NaLiH4O2BrI [Pm], P = 4 GPa by r2SCAN+D3(BJ) → volume 13.4 Å³/atom
CdPb2Se3 [P-3m1] by vdW-DF-C09 → lowest optical phonon at the zone centre (negative if imaginary) 53.28 cm⁻¹
cubic tetranickel nitride, +2.4% (001) biaxial strain, out-of-plane dimension fixed by GGA-PBEsol → net moment 0.32 μB/atom
lithium hexafluoroplumbate [P-31m] by SevenNet-0 (machine-learned potential) → lowest optical phonon at the zone centre (negative if imaginary) 132.3 cm⁻¹
Mo2PtNi [Pmmm] by HSE (remark: doubtful: it includes the strain energy of another functional's geometry) → energy of formation -0.09 eV/atom
Ba3MgO [Pm-3m] by HSE (remark: doubtful: it includes the strain energy of another functional's geometry) → energy of formation -1.02 eV/atom
La2AuAg3 [Pmm2], P = 3 GPa by r²SCAN → density of states within about 0.2 eV of the Fermi level 0.799 states/eV per atom
Y6InSnC2 [Fm-3m], constrained to the Y6SnGeC2 lattice by HSE → lowest optical phonon at the zone centre (negative if imaginary) 64.19 cm⁻¹